At the RPBE//r²SCAN+rVV10 level, the etch reaction MgF2(s) + N2H4(g) → MgF2(N2H4)(g) of bulk MgF2 (P42/mnm) (remark: only r2SCAN+rVV10 has a lab check's verdict) shows an overall reaction energy per atom removed of 1.96 eV. At the HSE06-D3(BJ)//r²SCAN+rVV10 level, the etch reaction FeCl2(s) + 2 NH3(g) → FeCl2(NH3)2(g) of bulk FeCl2 (C2/m) (remark: only r2SCAN+rVV10 has a lab check's verdict) shows an overall reaction energy per atom removed of 0.17 eV. At the rev-vdW-DF2//r²SCAN+rVV10 level, the reaction Zr* + 4 F* + PMe3(g) → Zr vacancy + ZrF4(PMe3)(g) at a top Zr atom (originally bonded to 6 F) on ZrF4 in amorphous form (surface area of 1.39 nm² per cell) (remark: not checked against measurements; one site of one small amorphous model) shows an overall reaction energy per atom removed of 1.60 eV. At the r²SCAN+rVV10 level, the etch reaction HfF4(s) + 2 NH3(g) → HfF2(NH2)2(g) + 2 HF(g) of bulk solid phase of HfF4 (C2/c) shows an overall reaction energy per atom removed of 5.14 eV. At the HSE06-D3(BJ)//r²SCAN+rVV10 level, the etch reaction LaCl3(s) + PF3(g) → LaCl3(PF3)(g) of bulk solid phase of LaCl3 (P63/m) (remark: only r2SCAN+rVV10 has a lab check's verdict) shows an overall reaction energy per atom removed of 3.18 eV. At the r²SCAN+rVV10 level, the reaction Sc* + 3 F* + 3 SiI4(g) → Sc vacancy + ScI3(g) + 3 SiFI3(g) at a top Sc atom (originally bonded to 6 F) on ScF3(100) at its sixfold site (1.62 nm² cell) (remark: this method missed its lab check on which materials etch; includes a rearrangement of the surface; the vacancy's form may be peculiar to r2SCAN+rVV10) shows an overall reaction energy per atom removed of 3.47 eV.